First-principles data

With optB86b-vdW, we obtain for YInS2 (P-3m1) a ρ of 4.33 g cm⁻³ and a ΔE vs. competing phases of 69 meV per atom.

Calculations on GaCuTe$_2$ (C222) with r2SCAN+rVV10 yield a ρ of 5.99 g cm⁻³, a ΔE vs. competing phases of -30 meV per atom and an E$_{coh}$ per atom of 3.36 eV atom⁻¹. Experiment gives GaCuTe2 (I-42d) a cohesive energy of 3.239 eV per atom (heat of atomization). Experiment gives GaCuTe2 (chalcopyrite, I-42d) a density of 5.99 g/cm³.

Calculations on H$_3$OGeCl$_3$ (R3) with r2SCAN+D4 yield a ρ of 2.04 g cm⁻³ and a ΔE vs. competing phases of 31 meV per atom.

With r2SCAN+U+rVV10, we obtain for hexagonal NiSrO$_3$ a ρ of 5.52 g cm⁻³ and a ΔE vs. competing phases of 15 meV per atom.

With r2SCAN, we obtain for FeGe$_2$ (I4/mcm) a ρ of 7.78 g cm⁻³, a ΔE vs. competing phases of 130 meV per atom, an E$_{coh}$ per atom of 4.05 eV atom⁻¹ and a DOS at E$_F$ of 0.15 per eV per atom. In the lab, it shows a density of 7.7 g/cm³ (tetragonal).

With r2SCAN, we obtain for TaTiB$_4$ (Immm) a ρ of 8.54 g cm⁻³, a ΔE vs. competing phases of 3 meV per atom, an E$_{coh}$ per atom of 7.14 eV atom⁻¹ and a DOS at E$_F$ of 0.23 per eV per atom.

With r2SCAN, we obtain for FeN4 (Fd-3m) a ρ of 1.08 g cm⁻³, a ΔE vs. competing phases of 196 meV per atom, an E$_{coh}$ per atom of 4.63 eV atom⁻¹ and a DOS at E$_F$ of 0.20 per eV per atom.

With r2SCAN, we obtain for Al$_{20}$Ti$_2$Ca (Fd-3m) a ρ of 2.88 g cm⁻³, a ΔE vs. competing phases of -5 meV per atom, an E$_{coh}$ per atom of 3.83 eV atom⁻¹ and a DOS at E$_F$ of 0.30 per eV per atom.

Calculations on 1T'''-MoS$_2$ with r2SCAN+rVV10 yield a ρ of 4.79 g cm⁻³, a ΔE vs. competing phases of 198 meV per atom and an E$_{coh}$ per atom of 4.85 eV atom⁻¹. When MoS2 (2H, P63/mmc) is measured, the density is 4.9 g/cm³. When MoS2 (P63/mmc) is measured, the cohesive energy is 5.18 eV per atom.

Calculations on Sn$_2$Pb$_2$Na (C2/m) with r2SCAN+rVV10 yield a ρ of 7.84 g cm⁻³, an E$_{coh}$ per atom of 2.91 eV atom⁻¹ and a DOS at E$_F$ of 0.315 per eV per atom.

Calculations on ReGaBi$_2$O$_8$ (Pm) with r2SCAN yield a ρ of 7.22 g cm⁻³ and an E$_{coh}$ per atom of 4.77 eV atom⁻¹.

Calculations on Ti$_3$Mg$_2$B$_2$O$_4$ (R-3m) with r2SCAN yield a ρ of 4.51 g cm⁻³, a ΔE vs. competing phases of 94 meV per atom, an E$_{coh}$ per atom of 6.06 eV atom⁻¹ and a DOS at E$_F$ of 0.22 per eV per atom.